Simulation summary

[r2SCAN molecular dynamics] (100) surface of silicon, initially bare with p(2×2) buckled dimers, after addition of 10.2 chlorine atoms per square nanometer, one impact of a neutral 25 eV Xe atom, along the normal, straight-in line passing 1.55 Å from Cl (z = −0.7 Å) and 1.81 Å from Cl (z = −1.9 Å), z from the top, slab at 0 K, depth convention positive below the host's highest atom (remark: one trajectory, not a mean): distance from the projectile to its nearest atom (at 1.3 fs) = 4.08 Å, distance from the projectile to its nearest atom (at 11.6 fs) = 3.51 Å, distance from the projectile to its nearest atom (at 22.3 fs) = 2.95 Å, distance from the projectile to its nearest atom (at 33.3 fs) = 2.48 Å, distance from the projectile to its nearest atom (at 44.9 fs) = 2.29 Å, distance from the projectile to its nearest atom (at 57.9 fs) = 2.58 Å